[r²SCAN] PtHf12Sn3O32 (C2, No. 5): shear modulus = 82 GPa, Young's modulus = 215 GPa
[r²SCAN] SrCu2Sn2 (C2/m), (20-1) surface: surface energy = 0.89 J/m²
[RPBE] CrPd8 (301) (I4/mmm, No. 139): adsorption energy of H by RPBE = -0.45 eV
[r²SCAN+U] wurtzite manganous oxide: formation energy = -1.97 eV per atom; vs experimental value: MnO (cubic, Fm-3m): formation enthalpy = -385 kJ/mol (298 K)
[r²SCAN] LaPt3Al2 (P6/mmm), (11-21) surface: work function = 3.94 eV
[r²SCAN+rVV10] YZnPO (R-3m, No. 166): volume = 16.3 Å³ per atom
[HSE] perovskite SmInO3: formation energy = -2.58 eV per atom
[G₀W₀@r²SCAN, before the exciton] Ca4Bi2O (I4/mmm): computed band gap by G0W0, before the exciton = 1.98 eV
[the study of a defect (r²SCAN, against HSE06's band edges)] ZnIn4P4S (R3m), interstitial Cl: defect's formation energy in mid-gap, under the growth that favours it = 1.53 eV, interstitial's formation energy in mid-gap, from its element = -0.08 eV
[a learned potential, on slabs that it relaxed and DFT didn't] TiNb3O6 (R-3, No. 148): mean surface energy of the equilibrium shape, from slabs that a learned potential relaxed and DFT didn't = 1.13 J/m², share of the equilibrium shape on its main form of face, from slabs that a learned potential relaxed and DFT didn't = 95 %, flatness of the equilibrium shape, from slabs that a learned potential relaxed and DFT didn't = 1, elongation of the equilibrium shape, from slabs that a learned potential relaxed and DFT didn't = 1.46, sphericity of the equilibrium shape, from slabs that a learned potential relaxed and DFT didn't = 0.805
[a hydrogen-like model (on r²SCAN+rVV10's band mass)] In2SbAs (P-4m2, No. 115), substitutional C impurity at the As site (CAs) (remark: a hydrogen-like estimate): defect's acceptor level, above the valence-band top = 0.04 eV, defect's deepest level, from the nearer band edge = 0.04 eV
[r²SCAN+rVV10] thallium cyanamide (Tl2CN2) (P-1, No. 2): exfoliation energy = 21.7 meV/Å², exfoliation energy without the dispersion term = 7.1 meV/Å²
[r²SCAN] Fe5Ir3 (Cmmm) (remark: 52% if the elements aren't told apart): share of the equilibrium shape on its main form of face = 33 %
[r²SCAN] CaCu2Zn3 (P6/mmm, No. 191): shear modulus = 40 GPa, Young's modulus = 103 GPa
[r²SCAN] CoGaGe2 (Cmcm, No. 63), Pb in dilute solid solution: heat of solution of Pb = 1.31 eV, heat of solution of Pb at saturation = 1.31 eV, change of volume by one atom of Pb = 13.1 Å³
[r²SCAN] Sc2Ni3Ge5 (Ibam, No. 72), without spin polarization: formation energy = -0.52 eV per atom
[r²SCAN] Ru3Si (P4/mmm), dilute Cu solute: heat of solution of Cu = 0.67 eV, heat of solution of Cu at saturation = 0.67 eV, change of volume by one atom of Cu = -0.4 Å³, excess of the heat at saturation over that from the element = 0.00 eV
[r²SCAN+rVV10] CuGe7As8Te20 (P1, No. 1): density = 6.34 g/cm³, energy above competing phases = 37 meV/atom, cohesive energy = 2.98 eV/atom, states at Fermi level = 0.29 per eV per atom
[r²SCAN] NbMn3Pd12 (P4/mmm, No. 123): magnetic moment = 0.00 μB per atom
[r²SCAN+rVV10] Sr2RhCu (R3m, No. 160): computed band gap = 0.00 eV
[HSE] SrAlTaO5 (C2/c, No. 15): computed band gap = 5.52 eV
[PBE0] CeZr15O32 (P1, No. 1): density = 5.89 g/cm³, energy above competing phases = 14 meV/atom
[r²SCAN] TaMn2 (P63/mmc): bulk modulus = 119 GPa
[r²SCAN] FePt2 (102) (I4/mmm, No. 139): surface energy = 1.96 J/m²
[r²SCAN] La5Cu2 (C2/c, No. 15): elongation of the equilibrium shape = 1, flatness of the equilibrium shape = 1.076, share of the equilibrium shape on its main form of face = 16 %, mean surface energy of the equilibrium shape = 0.85 J/m², formation energy of a 5 nm particle = 0.129 eV per atom, sphericity of the equilibrium shape = 0.96
[r²SCANh] Mg7BeAl16Ge8N32 (I-42m): volume = 10.8 Å³ per atom
[r²SCAN] Zn2HfO4 (P4_122, No. 91), neutral Zn vacancy (VZn), Zn-rich growth conditions: formation energy = 5.44 eV
[r²SCAN+U] Ba24Mn7SbO40 (Imm2, No. 44): volume = 17.6 Å³ per atom
[r²SCAN] PdTlAs (P4/nmm, No. 129): volume = 23.5 Å³ per atom
[r²SCAN] CaAl2Si2-type BaMg2As2 (P-3m1): hole mass in the heaviest direction = 0.85 mₑ, holes' distance to the next band at their edge = 0.00 eV, holes' least distance to the next band, among the states near their edge = 0.00 eV, distance from the holes' edge to the other spin's = 0.00 eV
[r²SCAN+rVV10] MgIn2N2 (P6_3/mmc, No. 194): bulk modulus = 119 GPa
[r²SCAN+rVV10] Ag2HfSe2S (Cmc2_1, No. 36): shear modulus = 12 GPa, Young's modulus = 33 GPa